DFT results

single Ir adatom on Si(111), with one CH3 on each top Si atom, not reacted with the substrate; DFT (PBEsol) (remark: the same calculation in r2SCAN+rVV10 missed its lab check; may include a change of the surface itself; an atom lies within the surface; rests on an intact structure that is metastable against reacting with the surface); energy released on adsorbing a free atom from vacuum (positive if exothermic): 4.87 eV
pristine GaN(10-10), recoil ejection of N from the surface, kick 50° from the outward normal at a random open azimuth to the N atom, which has 3 N-Ga bonds to the surface and is outermost, 0.99 nm² cell at 0 K; HSE06 on r²SCAN geometries (remark: not checked against measurements); neutral N removal energy at frozen geometry: 6.98 eV
rearranged configuration of a-SiO2 with surface OH after HF adsorption at 5.5 molecules/nm², cell area 1.45 nm²; r²SCAN+rVV10 (remark: a rebuilt layer, which a real surface needn't reach; one patch of a glass that a learned potential made); average Bader atomic charge before the modification, for lifted surface O bonded to 1 of the added H: -1.44 e; mean Bader charge on the modified surface, lifted O bonded to 1 added H: -1.22 e
bare (111) face of copper, reaction [C2H5O]* + MoCl5 → Cl* + [C2H5O]MoCl4* at a full inhibitor layer of ethanol (bound by EtOH → C2H5O* + ½ H2; 4.7 per nm²), A = 1.48 nm², P = 10 Pa; transition-state theory on rev-vdW-DF2//r²SCAN+rVV10 (remark: not checked against measurements; no saddle was found; the products lie above the transition state; with estimated vibrations); log₁₀ of the forward reaction rate per surface site (s⁻¹) at 400 °C, back reaction ignored: 4.1
amorphous mixed oxide of indium, gallium and zinc in the atomic proportions 2:3:1, O atom (bonded to 3 Ga; 3.93 Å from the defect) at interstitial H (charge -1; as a hydroxyl; nearest metals Zn at 2.5 Å, Ga at 2.5 Å, Ga at 2.6 Å, Ga at 2.8 Å and Ga at 3.2 Å); LAK on r²SCAN geometries (remark: such values missed their lab check; a learned potential made the glass; metals trap two of the electrons, and in HSE06 such forms are almost never as stable as charge +1); ¹⁷O C_Q: 5.98 MHz
MoSi2, (320) surface, C11b structure, unreconstructed, vicinal to (110); DFT (PBEsol) (remark: not checked against measurements); surface formation energy: 2.62 J m-2
amorphous InGaZnO4 with a surface OH density of 6.9 nm⁻², C atom (in a molecule with no bond to the surface; bonded to 2 H and 2 C; one of 2 alike) of intact adsorbed Ru(EtCp)2, adsorbate coverage of 0.86 per nm²; r²SCAN ΔSCF on r²SCAN+rVV10 geometries (remark: not checked against measurements; one small patch, and a learned potential made the glass; the surface is metastable, as it has a lower form); core-level C 1s binding-energy shift (relative to C bonded to 2 H and 2 C in gaseous Ru(EtCp)2): -0.36 eV; initial-state part of the C 1s shift (relative to C bonded to 2 H and 2 C in gaseous Ru(EtCp)2): 0.41 eV; final-state (screening) part of the C 1s shift (relative to C bonded to 2 H and 2 C in gaseous Ru(EtCp)2): -0.77 eV
gas-phase dissociative electron attachment e⁻ + Al(CH2tBu)Cl2 → AlCl2 + CH2tBu⁻; PBE0-D3(BJ)//ωB97X-D3(BJ) (remark: not checked against measurements); E_th (thermochemical, 0 K): 3.33 eV
intermediate in the aqueous cleavage of the Si-N bond of SiH2(NH2)-NHSiH3 (a cluster model of hydrogen-rich nitride or polysilazane) by OH⁻, 3 further explicit waters, etchant at 1 mol/L, associative path; at this point: adduct; ωB97M-V/SMD//B3LYP-D4; Si-N WBO (bond to leaving group): 0.74; q_IAO(central Si): 1.26 e; IAO partial charge of the leaving nitrogen atom: -1.18 e; new-bond Si–O Wiberg index: 0.43
SnP3 (No. 166), relaxed using the r2SCAN functional; HSE06 + Boltzmann transport with a constant relaxation time (remark: the same calculation in r2SCAN missed its lab check on Hall coefficients for a constant mean free path); weak-field ordinary Hall coefficient at 295 K with the magnetic field along the a axis: -8.00 ×10⁻¹⁰ m³/C; initial slope dρ_H/dB of the ordinary Hall resistivity at 295 K for B ∥ c (negative if electron-like): -5.36 ×10⁻¹⁰ m³/C; orientation-averaged normal Hall coefficient at 295 K (low field, negative for n-type conduction): -7.12 ×10⁻¹⁰ m³/C
gas-phase EI fragmentation pathway Pt(CO)3(NH3) + e⁻ → [Pt(CO)3]⁺ + NH3 + 2e⁻; PBE0-D3(BJ)//ωB97X-D3(BJ) (remark: not checked against measurements); E_th (thermochemical, 0 K): 8.82 eV
Ru(Me-amd)(CO) adsorbed on Ru(0001), Me-amd: N,N'-dimethylacetamidinate; rev-vdW-DF2 (remark: this method missed its lab check); formation energy (reference states: Ru(s), CH4(g), NH3(g), H2O(g), H2(g)): 4.54 eV
single Cu adatom on one pseudomorphic layer of Pd grown on Mo(110); r²SCAN+rVV10 (remark: the added element's arrangement is assumed); distance to the closest Pd atom at the transition state for the easiest surface hop: 2.43 Å; saddle-point height over the outermost atom of the clean surface, lowest-energy hopping path: 1.96 Å; net atomic charge from Bader analysis at the saddle of the easiest hop: 0.07 e; abs(m_s) of the adatom from Hirshfeld partitioning, saddle point of the lowest-barrier hop: 0.00 Bohr magnetons
H atom transfer from adsorbed SiHOH to the Si-terminated (112) surface of tetragonal WSi2, leaving SiOH*; r²SCAN+rVV10//rev-vdW-DF2 (remark: the same calculation in rev-vdW-DF2 missed its lab check; the barrier may be too low, as DFT didn't follow the whole path); activation barrier relative to the adsorbed reactant: 0.72 eV
isolated neutral He–Sc atom pair, lowest state found, referenced to the free atoms; scalar-relativistic CCSD(T) (remark: not checked against measurements); interaction energy at a separation of 0.25 Å: 701.1 eV; interaction energy at a separation of 0.3 Å: 480.4 eV; interaction energy at a separation of 0.35 Å: 336.8 eV; interaction energy at a separation of 0.4 Å: 241.1 eV; interaction energy at a separation of 0.45 Å: 176.6 eV; interaction energy at a separation of 0.5 Å: 132.3 eV
antipolar o-HfO2 (010) film (Pbca, freestanding, 6 cation layers thick), indexed with a = 10.0 Å, b = 5.2 Å, c = 5.0 Å, clean slab biaxially strained by -3%; one-shot HSE06 on r²SCAN+rVV10 orbitals and geometries (remark: not checked against measurements; the k-mesh can miss a band edge); bulk-referenced electron affinity (average of the two surfaces): 2.92 eV
In2O3 with an amorphous structure, O atom (bonded to 3 In; 2.52 Å from the defect) at interstitial H (charge -1; as a hydroxyl; nearest metals In at 2.2 Å, In at 2.4 Å, In at 2.5 Å, In at 3.0 Å and In at 3.4 Å); DFT (r2SCAN) (remark: not checked against measurements; a learned potential made the glass; it may ionize in a larger cell; metals trap two of the electrons, and in HSE06 such forms are almost never as stable as charge +1; without the cell's charged background, about 0.2 eV higher per unit of positive charge; with the core hole its sign may differ); O 1s XPS binding energy shift (initial-state approximation) referenced to the mean of all O sites in the defect-free film: -0.79 eV; initial-state O 1s core-level binding energy shift relative to the same atom in the defect-free structure: -0.24 eV
amorphous mixed oxide of indium, gallium and zinc in the atomic proportions 1:2:1, In atom (neighbours O at 2.09, 2.14, 2.17, 2.18, 2.20 and 2.27 Å; nearest metal Zn at 3.03 Å; 4.89 Å from the defect) at an O vacancy (charge +1; the missing O was bonded to 1 In, 1 Ga and 1 Zn; nearest metals In at 1.9 Å, Zn at 2.0 Å, Ga at 2.7 Å, Zn at 3.4 Å and Ga at 3.5 Å); LAK on r²SCAN geometries (remark: not checked against measurements; a learned potential made the glass; it may ionize in a larger cell; the isotropic part lacks core polarization; this form is never the stable one in HSE06); ¹¹⁵In hyperfine tensor average (A_xx + A_yy + A_zz)/3: 82.0 MHz; principal value of A(¹¹⁵In) with the smallest magnitude: 79.0 MHz; intermediate-magnitude principal value of the ¹¹⁵In hyperfine tensor: 80.0 MHz; ¹¹⁵In hyperfine interaction along the principal axis of strongest coupling: 86.0 MHz
the reaction SiC* → C* + Si* on Al/Ni-terminated NiAl(110); rev-vdW-DF2 (remark: not checked against measurements); reaction energy relative to isolated adsorbed species, without coadsorbate interactions: -0.05 eV
H elimination from adsorbed cyclo[CCHCHCHCH] to adsorbed cyclo[CCCHCHCH] plus adsorbed H on the Si-terminated CoSi2(111) surface; r²SCAN+rVV10//rev-vdW-DF2 (remark: not checked against measurements); reaction energy relative to isolated adsorbed species, without coadsorbate interactions: 0.01 eV
3C-SiC (No. 216), Ge–vacancy complex (Ge_Si–V_Si), ground-state configuration along the migration path; DFT (PBEsol) (remark: not checked against measurements); relaxation volume of the defect with charge 0: -7.0 Å^3
AlSb (F-43m), Ga on Al's site, neutral, 1e20 defects/cm³; r²SCAN + T-matrix and Boltzmann transport (remark: this method missed its lab check); lattice thermal conductivity (T = 300 K, boundary mean free path Λ_b = 20 nm): 5.79 W/m-K; lattice thermal conductivity (T = 300 K, boundary mean free path Λ_b = 100 nm): 14.7 W/m-K; lattice thermal conductivity (T = 300 K, boundary mean free path Λ_b = 1000 nm): 30.8 W/m-K
hydroxylated rutile-SnO2(110) carrying 4.7 terminal OH nm⁻² and 4.7 bridging OH nm⁻², reaction OH* + MeSO3H → O3SMe* + H2O (surface group's replacement), surface supercell of 1.29 nm²; r²SCAN+rVV10 (remark: sensitive to the slab's thickness); zero-point correction to the activation barrier (from an intermediate): 0.02 eV; zero-point energy correction to the transition-state energy relative to the separated reactants: 0.06 eV; ZPE contribution to the adsorption energy of the precursor state before reaction: 0.02 eV; zero-point correction to ΔE_rxn, from the separated reactants to the separated products: -0.05 eV
gas-phase ion-pair formation e⁻ + Hf(NH2)(NMe2)2 → Hf(NH2)(NMe2)⁺ + NMe2⁻ + e⁻; ωB97M-V//ωB97X-D3(BJ) (remark: not checked against measurements); E_th (thermochemical, 0 K): 9.34 eV